DFT results

underdense amorphous InGaZnO4 of density 5.53 g/cm³, O atom (neighbours Ga at 1.82 Å (which has 4 O), Zn at 2.02 Å (5 O), In at 2.08 Å (5 O); 2.38 Å from the defect) at an O vacancy (charge +2; the missing O was bonded to 1 In and 2 Ga; nearest metals In at 2.3 Å, Ga at 2.5 Å, Zn at 2.9 Å, Ga at 3.1 Å and Ga at 3.5 Å)
functional: r2SCAN ΔSCF
remark: not checked against measurements; a learned potential made the glass; without the cell's charged background, about 0.2 eV higher per unit of positive charge
O 1s chemical shift in binding energy, referenced to the average of all O sites in the defect-free film: 0.46 eV

HfO2/SiO2 doped with Al on (001)-oriented Si, O atom (bonded to 2 Si at 1.62 to 1.65 Å with an angle of 140°; 3.3 Å from the defect's centre; 1.0 Å into the amorphous SiO2 from the Si/SiO2 interface at the channel's lower face) at a Si dangling bond (backed by three Si) (charge 0; spin moment 1 μB; 0.7 Å into the Si from the Si/SiO2 interface at the channel's lower face) in a stack
functional: r2SCAN ΔSCF on HSE06 geometries
remark: atoms' shifts narrowly missed their lab check; one small model of the interface; the mean of any spin-split line
ΔE_B(O 1s) relative to the average inside the defect-free amorphous SiO2 on the upper channel surface: -0.65 eV

bare Ru(0001), O atom (in ClMoO2; bonded to Mo, and to Ru of the surface; one of 2 alike) of the adsorbed product of the step MoO2Cl2 → MoO2Cl* + Cl*, coverage 0.99 per nm²
functional: r2SCAN ΔSCF on r2SCAN+rVV10 geometries
remark: not checked against measurements; the product may have lower forms
O 1s core-electron binding energy shift (ΔCEBE) relative to O bound to Mo in an isolated MoO2Cl2 molecule once the adsorbate-free substrate's work function is added: -3.39 eV
O 1s binding-energy shift excluding final-state relaxation, relative to O bound to Mo in gaseous MoO2Cl2 and aligned to the vacuum level by adding the adsorbate-free work function: -0.43 eV
O 1s core-level shift minus its initial-state part, both relative to O bonded to Mo in gas-phase MoO2Cl2 and with the adsorbate-free surface work function added: -2.96 eV

Si0.5Ge0.5(100) with Si–OH and Ge–H on every dimer, alternating sides along the dimer row, O atom (in C2H4O2; bonded to C, and to Si of the surface) of reacted acetic acid (inserted into a surface Ge-Si bond), at a coverage of 0.82/nm²
functional: PBEsol ΔSCF on r2SCAN+rVV10 geometries
remark: not checked against measurements; one random arrangement of the alloy; other products may be lower
O 1s core-level shift (CLS) from the line of O bound to C in gas-phase AcOH: -1.93 eV

clean α-Al2O3(0001), O atom (bonded to N, and to Al of the surface) of intact adsorbed N2O, at a coverage of 0.73/nm²
functional: r2SCAN ΔSCF on r2SCAN+rVV10 geometries
remark: not checked against measurements; less sure, as electrons probably drifted into a level that the hole pulls down
O 1s core-level shift (CLS) from the line of O bound to N in gas-phase N2O: -0.02 eV
screening term in ΔE_B(O 1s) relative to N-bound O in N2O(g): -1.57 eV

amorphous HfO2 on monolayer WSe2, O atom (bonded to 2 Hf at 1.93 to 1.96 Å with an angle of 111°; 1.8 Å into the amorphous HfO2 from the interface) in a stack
functional: PBEsol ΔSCF on HSE06+D3(BJ) geometries
remark: atoms' shifts narrowly missed their lab check; one small model of the interface
ΔE_B(O 1s) referenced to the average line position inside the a-HfO2 layer: -0.82 eV
initial-state (IS) term of the O 1s core-level shift (CLS) with the mean line inside the amorphous HfO2 taken as zero: -0.82 eV
O 1s final-state shift vs. the mean BE inside the a-HfO2 layer: 0.00 eV

amorphous HfO2 on amorphous In3GaZn2O8, O atom (bonded to 4 Hf at 2.03 to 2.32 Å; 2.5 Å from the defect's centre; 3.3 Å into the amorphous HfO2 from the interface) at an O vacancy (charge 0; 4.4 Å into the amorphous HfO2 from the interface) in a stack
functional: r2SCAN ΔSCF on HSE06 geometries
remark: atoms' shifts narrowly missed their lab check; one small model of the interface; includes this model's interface dipole
O 1s CLS vs. mean BE inside defect-free a-In3GaZn2O8: -0.10 eV

a-HfO2/a-InGaZnO4 stack, O atom (bonded to 1 H at 0.99 Å and 3 Hf at 2.13 to 2.67 Å; bonded to the added H; 2.6 Å into the amorphous HfO2 from the interface) at interstitial H (charge +1; 1.7 Å into the amorphous HfO2 from the interface) in a stack
functional: r2SCAN ΔSCF on HSE06 geometries
remark: atoms' shifts narrowly missed their lab check; one small model of the interface
O 1s chemical shift relative to the same atom in the absence of the defect: 1.64 eV

amorphous In-Ga-Zn-O (In:Ga:Zn = 2:2:1), O atom (of a hydroxyl; neighbours In at 2.22 Å (which has 5 O), In at 2.28 Å (6 O), In at 2.42 Å (5 O); H at 0.973 Å; 0.97 Å from the defect) at interstitial H (charge +1; as a hydroxyl; nearest metals In at 2.6 Å, In at 2.8 Å, In at 2.9 Å, In at 3.0 Å and Ga at 3.1 Å)
functional: r2SCAN ΔSCF
remark: a learned potential made the glass; without the cell's charged background, about 0.2 eV higher per unit of positive charge
O 1s chemical shift in binding energy, referenced to the average of all O sites in the defect-free film: 1.50 eV

amorphous Ga-Zn oxide (Ga:Zn = 1:2), O atom (neighbours Ga at 1.93 Å (which has 4 O), Ga at 1.97 Å (4 O), Zn at 2.05 Å (4 O), Ga at 2.08 Å (4 O); 2.69 Å from the defect) at an O vacancy (charge +2; the missing O was bonded to 2 Ga and 2 Zn; nearest metals Ga at 2.1 Å, Zn at 2.4 Å, Zn at 2.8 Å, Ga at 3.0 Å and Zn at 3.4 Å)
functional: HSE06 ΔSCF on r2SCAN geometries
remark: not checked against measurements; a learned potential made the glass; includes a lasting rearrangement of the glass; without the cell's charged background, about 0.2 eV higher per unit of positive charge
O 1s chemical shift in binding energy, referenced to the average of all O sites in the defect-free film: 1.33 eV

alpha-quartz SiO2, S substituting for O paired with Sn substituting for Si, charge 0, atom: O with 1 Si at 1.62 Å and 1 Sn at 1.92 Å, 1.9 Å from the defect
functional: HSE06 ΔSCF on r2SCAN geometries
remark: such values missed their lab check
O 1s core-level shift relative to the perfect crystal: -0.62 eV

rutile SnO2 (No. 136), Re substituting for Sn, charge +3, atom: O with 1 Re at 1.88 Å and 2 Sn at 2.23 Å, 1.9 Å from the defect
functional: HSE06 ΔSCF on r2SCAN geometries
remark: such values missed their lab check
O 1s core-level shift relative to the perfect crystal: 1.75 eV

a-ZrO2/a-SiO2 stack, O atom (bonded to 3 Zr at 2.04 to 2.10 Å; 6.1 Å into the amorphous ZrO2 from the interface) in a stack
functional: HSE06 ΔSCF
remark: atoms' shifts narrowly missed their lab check; one small model of the interface
ΔE_B(O 1s) referenced to the average line position inside the a-ZrO2 layer: -0.05 eV

clean (110) surface of molybdenum, O atom (bonded to C and Hf, and to Mo of the surface; one of 3 alike) of intact adsorbed Hf(OMe)4, at a coverage of 0.89/nm²
functional: RPBE ΔSCF on r2SCAN+rVV10 geometries
remark: not checked against measurements
core-level O 1s binding-energy shift (relative to O bonded to C and Hf in gaseous Hf(OMe)4, after adding the adsorbate-free surface's work function): -0.77 eV

amorphous Ga2O3, O atom (of a hydroxyl; neighbours Ga at 1.97 Å (which has 5 O), Ga at 2.14 Å (5 O), Ga at 2.16 Å (4 O); H at 1.001 Å; 1.0 Å from the defect) at interstitial H (charge -1; as a hydroxyl; nearest metals Ga at 2.6 Å, Ga at 2.6 Å, Ga at 2.8 Å, Ga at 2.8 Å and Ga at 2.9 Å)
functional: LAK ΔSCF on r2SCAN geometries
remark: a learned potential made the glass; metals trap two of the electrons, and in HSE06 such forms are almost never as stable as charge +1; without the cell's charged background, about 0.2 eV higher per unit of positive charge
O 1s chemical shift in binding energy, referenced to the average of all O sites in the defect-free film: 0.43 eV

cubic GaAs, O substituting for As paired with Si substituting for As, charge 0, atom: O with 3 Ga at 2.02 Å, part of the defect
functional: PBEsol ΔSCF on r2SCAN geometries
remark: such values missed their lab check; one k-point can split like atoms by about 0.3 eV; less sure, as charge may have moved towards the hole
O 1s XPS chemical shift vs. O on the As site (q = +1): -0.19 eV

amorphous In-Zn oxide (In:Zn = 1:1), O atom (neighbours In at 2.08 Å (which has 5 O), In at 2.11 Å (5 O), In at 2.28 Å (6 O), In at 2.49 Å (6 O)), defect-free, quenched sample 1
functional: HSE06 ΔSCF on r2SCAN geometries
remark: not checked against measurements; a learned potential made the glass
O 1s chemical shift in binding energy, referenced to the average of all O sites in the defect-free film: 0.08 eV

a-Al2O3/a-InGaZnO4 stack, O atom (bonded to 1 Zn at 1.93 Å and 3 In at 2.15 to 2.21 Å; 2.5 Å from the defect's centre; 3.1 Å into the amorphous InGaZnO4 from the interface) at an O vacancy with added NH (charge 0; 1.2 Å into the amorphous InGaZnO4 from the interface) in a stack
functional: HSE06 ΔSCF
remark: atoms' shifts narrowly missed their lab check; one small model of the interface
O 1s chemical shift relative to the same atom in the absence of the defect: -0.13 eV

am-HfO2 with a surface OH concentration of 6.7 per nm², O atom (bonded to C, and to Hf of the surface) of intact adsorbed acetic acid, at a coverage of 0.84/nm²
functional: PBEsol ΔSCF on r2SCAN+rVV10 geometries
remark: not checked against measurements; one small patch, and a learned potential made the glass
O 1s core-level shift (CLS) from the line of O bound to C in gas-phase AcOH: -0.97 eV

amorphous ternary oxide containing indium and gallium in a mole ratio of 1 to 1, O atom (neighbours Ga at 1.98 Å (which has 5 O), In at 2.18 Å (6 O), In at 2.24 Å (6 O), In at 2.45 Å (4 O); 3.63 Å from the defect) at an O vacancy holding one H (charge -1; as H on metal; the missing O was bonded to 3 In; nearest metals In at 1.7 Å, In at 1.9 Å, In at 2.4 Å, Ga at 3.4 Å and In at 3.4 Å)
functional: HSE06 ΔSCF on r2SCAN geometries
remark: not checked against measurements; a learned potential made the glass; metals trap two of the electrons, and in HSE06 such forms are almost never as stable as charge +1; without the cell's charged background, about 0.2 eV higher per unit of positive charge
O 1s chemical shift in binding energy, referenced to the average of all O sites in the defect-free film: -0.46 eV

bixbyite In2O3 (No. 206), P substituting for O, charge +1, atom: O with 1 P at 1.70 Å and 2 In at 2.21 to 2.23 Å, 1.7 Å from the defect
functional: r2SCAN ΔSCF
remark: such values missed their lab check
O 1s core-level shift relative to the perfect crystal: 1.53 eV
initial-state contribution to the O 1s core-level shift relative to the perfect crystal: 1.40 eV
core-hole screening component of the oxygen 1s XPS chemical shift vs. the defect-free crystal: 0.13 eV

amorphous In-Ga oxide (In:Ga = 1:2), O atom (of a hydroxyl; neighbours In at 2.13 Å (which has 6 O), In at 2.19 Å (5 O), In at 2.30 Å (6 O); H at 1.000 Å; 1.0 Å from the defect) at interstitial H (charge +1; as a hydroxyl; nearest metals Ga at 2.5 Å, In at 2.6 Å, In at 2.6 Å, In at 2.9 Å and In at 2.9 Å)
functional: r2SCAN ΔSCF
remark: a learned potential made the glass; includes a lasting rearrangement of the glass; without the cell's charged background, about 0.2 eV higher per unit of positive charge
O 1s chemical shift in binding energy, referenced to the average of all O sites in the defect-free film: 1.09 eV

amorphous In-Ga-Zn-O (In:Ga:Zn = 3:2:1), O atom (neighbours Ga at 1.82 Å (which has 4 O), In at 2.08 Å (6 O), In at 2.14 Å (6 O)), pristine structure from quench run 1
functional: r2SCAN ΔSCF
remark: not checked against measurements; a learned potential made the glass
O 1s chemical shift in binding energy, referenced to the average of all O sites in the defect-free film: -0.14 eV

monoclinic ZrO2(010) sandwiched between TiN(001) electrodes with an excess of 5.5 O atoms/nm², added O atom (bonded to 1 Ti at 1.76 Å and 1 Zr at 2.00 Å with an angle of 135°; 1.8 Å into the monoclinic ZrO2(010) from the electrode's outer plane) at interstitial O (1.8 Å into the monoclinic ZrO2(010) from the electrode's outer plane) in a stack
functional: LAK ΔSCF on r2SCAN geometries
remark: atoms' shifts narrowly missed their lab check; one small model of the interface; includes a wider rearrangement of the stack; the shift's zero is unsure by a few tenths of an eV
O 1s CLS vs. the average BE 3–5.5 Å from the metal in defect-free m-ZrO2(010): -1.14 eV

MgO (Fm-3m), vacancy of O next to a vacancy of O, charge 0, atom: O with 6 Mg at 2.10 to 2.11 Å, 3.0 Å from the defect
functional: HSE06 ΔSCF on r2SCAN geometries
remark: such values missed their lab check
O 1s core-level shift relative to the perfect crystal: -0.11 eV

amorphous In-Ga-Zn oxide (In:Ga:Zn = 2:1:1), O atom (of a hydroxyl; neighbours Ga at 1.94 Å (which has 4 O), Zn at 2.19 Å (5 O), Zn at 2.31 Å (4 O); H at 0.973 Å; 0.97 Å from the defect) at interstitial H (charge +1; as a hydroxyl; nearest metals Zn at 2.4 Å, Ga at 2.5 Å, In at 2.7 Å, Zn at 2.8 Å and Ga at 3.1 Å)
functional: LAK ΔSCF on r2SCAN geometries
remark: a learned potential made the glass; without the cell's charged background, about 0.2 eV higher per unit of positive charge
O 1s chemical shift in binding energy, referenced to the average of all O sites in the defect-free film: 2.00 eV

amorphous In-Ga-Zn-O (In:Ga:Zn = 1:1:4), O atom (neighbours Zn at 1.91 Å (which has 3 O), Zn at 1.96 Å (4 O), Zn at 1.98 Å (4 O), Zn at 2.02 Å (4 O); 2.9 Å from the defect) at an O vacancy (charge +2; the missing O was bonded to 1 In, 1 Ga and 1 Zn; nearest metals In at 2.2 Å, Zn at 2.3 Å, Ga at 2.8 Å, Zn at 3.1 Å and Zn at 3.4 Å)
functional: HSE06 ΔSCF on r2SCAN geometries
remark: not checked against measurements; a learned potential made the glass; without the cell's charged background, about 0.2 eV higher per unit of positive charge
O 1s chemical shift in binding energy, referenced to the average of all O sites in the defect-free film: 0.93 eV

a-Al2O3 between two Mo(110) contacts (6.2 extra O/nm²), O atom (bonded to 3 Al at 1.77 to 2.07 Å; 1.7 Å from the defect's centre; 3.1 Å into the amorphous Al2O3 from the electrode's outer plane) at an O vacancy (3.9 Å into the amorphous Al2O3 from the electrode's outer plane) in a stack
functional: r2SCAN ΔSCF
remark: atoms' shifts narrowly missed their lab check; one small model of the interface; the stack has a lower, rebuilt form; includes a wider rearrangement of the stack; the shift's zero is unsure by a few tenths of an eV
O 1s binding energy minus its average over sites 3 to 5.5 Å from the metal in amorphous Al2O3 without the defect: -0.09 eV

wurtzite ZnO (P63mc), Ag on Zn's site, charge -1, atom: O with 3 Zn at 1.91 to 1.92 Å and 1 Ag at 2.30 Å, 2.3 Å from the defect
functional: HSE06 ΔSCF on r2SCAN geometries
remark: such values missed their lab check
O 1s core-level shift relative to the perfect crystal: -1.09 eV

rutile GeO2 (P42/mnm), N on O's site, charge -1, atom: O with 3 Ge at 1.85 to 1.91 Å, 2.5 Å from the defect
functional: PBEsol ΔSCF on r2SCAN geometries
remark: such values missed their lab check
O 1s core-level shift relative to the perfect crystal: -0.71 eV

model structure 2 for the SiO2-on-Si(001) system, O atom (bonded to 2 Si at 1.62 to 1.64 Å with an angle of 137°; 2.7 Å from the defect's centre; 0.6 Å into the amorphous SiO2 from the interface) at interstitial H (charge +1; 1.9 Å into the Si from the interface) in a stack
functional: r2SCAN ΔSCF on HSE06 geometries
remark: atoms' shifts narrowly missed their lab check; one small model of the interface
O 1s chemical shift relative to the same atom in the absence of the defect: 0.85 eV

amorphous ternary oxide containing indium and zinc in a mole ratio of 1 to 5, O atom (neighbours Zn at 1.93 Å (which has 5 O), Zn at 1.94 Å (3 O), Zn at 2.03 Å (5 O), In at 2.17 Å (6 O); 3.0 Å from the defect) at an O vacancy holding one H (charge -1; as H on metal; the missing O was bonded to 4 Zn; nearest metals Zn at 1.8 Å, Zn at 1.9 Å, Zn at 2.4 Å, Zn at 2.6 Å and Zn at 3.2 Å)
functional: HSE06 ΔSCF on r2SCAN geometries
remark: not checked against measurements; a learned potential made the glass; it may ionize in a larger cell; metals trap two of the electrons, and in HSE06 such forms are almost never as stable as charge +1; without the cell's charged background, about 0.2 eV higher per unit of positive charge
O 1s chemical shift in binding energy, referenced to the average of all O sites in the defect-free film: -0.56 eV